- initially clean amorphous InGaZnO$_4$ with 3.4 O atoms per nm² each replaced by 2 Cl, reaction O(surface) + 2 HCl(g) → 2 Cl(surface) + H2O(g), 1.16 nm² surface cell: rev-vdW-DF2//r2SCAN+rVV10 (remark: not checked against measurements; a rebuilt layer, which a real surface needn't reach; one patch of a glass that a learned potential made) mean ΔE$_{rxn}$ from zero up to this coverage -2.28 eV, interval-averaged reaction energy (coverage from 1.7/nm² to the current coverage) -2.02 eV